Calculated properties

hcp Ag (P63/mmc) by HSEsol => DOS within ~0.4 eV of EF 0.242 states/eV per atom
Hf2Pd3Ag (P4mm) by HSE06 => DOS within ~0.4 eV of EF 0.305 states/eV per atom
TiWRu3Co3 (P4mm) by optPBE-vdW => DOS within ~0.4 eV of EF 1.127 states/eV per atom
Sc4IrCu2In (R-3m), neutral In vacancy, 32-atom cell by r²SCAN+D3(BJ) => DOS within ~0.4 eV of EF 0.614 states/eV per atom
LaRhGa (P6_3/mmc), neutral lanthanum monovacancy, supercell of 24 atoms by AM05 (remark: doubtful: the average over energy may be far from the value at the Fermi level itself, and can even change the other way) => DOS within ~0.4 eV of EF 0.706 states/eV per atom
PdAu5Cu4 (Cmmm) by r²SCAN => DOS within ~0.4 eV of EF 0.265 states/eV per atom, polycrystalline shear modulus in the Voigt-Reuss-Hill approximation 40.06 GPa, isotropic Young's modulus in the Voigt–Reuss–Hill (VRH) scheme 110.8 GPa, enthalpy of mixing ΔH_mix from the I4/mmm end members Au3Cu2 and Pd3Cu2 -28.96 meV/atom, ν_VRH 0.384, isotropic aggregate VP 3.756 km/s
Ru10CuRh5Pt4 (P3m1), well-separated dopants by PBEsol => DOS within ~0.4 eV of EF 1.119 states/eV per atom, pair interaction energy E_int (negative values indicate attraction) 0.000 eV
Sn2S2SeTe (Pm) by LDA => DOS within ~0.4 eV of EF 0.187 states/eV per atom
La2Rh2Au (Cmmm) by BEEF-vdW => DOS within ~0.4 eV of EF 0.641 states/eV per atom
SrHgSn (Cmc2_1) by PBEsol => DOS within ~0.4 eV of EF 0.175 states/eV per atom
Zr3NiO (Cmcm), Si substituting for Ni, 1 in 6 by r²SCAN+rVV10 => DOS within ~0.4 eV of EF 0.669 states/eV per atom
SnHf2MoS8 (C2/m) by r²SCAN+SOC => DOS within ~0.4 eV of EF 0.376 states/eV per atom
Ti6PtSn2 (P-62m), neutral Ti interstitial, 27-atom cell by HSE06 => DOS within ~0.4 eV of EF 0.680 states/eV per atom
Hf4O (Pm-3m) by optB88-vdW => DOS within ~0.4 eV of EF 0.751 states/eV per atom
La2Au4GaGe3 (P-4m2) by AM05 => DOS within ~0.4 eV of EF 0.369 states/eV per atom
ZrTiSe4 (P2/m), Na substituting for Ti, 25% Na by LDA => DOS within ~0.4 eV of EF 0.417 states/eV per atom
Sr2AuAg3Al4 (P-4m2), neutral aluminum monovacancy (site 1 of 3), supercell of 30 atoms by HSE06 => DOS within ~0.4 eV of EF 0.427 states/eV per atom
Y2Mo2O7 (Fd-3m), H substituting for O (next to 4 Y), 1 in 28 by PBEsol => DOS within ~0.4 eV of EF 0.329 states/eV per atom, spin polarization around the Fermi energy 70.04 %, cell spin magnetic moment 16.91 Bohr magnetons, maximum spin magnetic moment on a single atom 1.312 Bohr magnetons
delta-Pd2Al3 by optB86b-vdW => DOS within ~0.4 eV of EF 0.245 states/eV per atom
L12 FePd3 by WC => DOS within ~0.4 eV of EF 1.020 states/eV per atom, spin polarization around the Fermi energy -51.17 %, maximum spin magnetic moment on a single atom 3.258 Bohr magnetons; vs expt.: ordered moment = 2.73 μB (Cu3Au type, for Fe, 300 K, neutron diffraction and magnetization)
La5Pt2Sn (Fmmm), substitutional strontium on the lanthanum site (3-fold site), 1 in every 20 substituted by r²SCAN => DOS within ~0.4 eV of EF 0.926 states/eV per atom
YSi3 (I4/mmm), substitutional cobalt on the silicon site (site 2 of 2), 1 in every 24 substituted by PBEsol => DOS within ~0.4 eV of EF 0.372 states/eV per atom
La6CoTe2 (P31m), substitutional barium on the lanthanum site (13-fold site), 1 in every 18 substituted by HISS => DOS within ~0.4 eV of EF 0.807 states/eV per atom
Sc4GeAsTe2 (P2/m), neutral germanium monovacancy, supercell of 32 atoms by HSE06 => DOS within ~0.4 eV of EF 0.341 states/eV per atom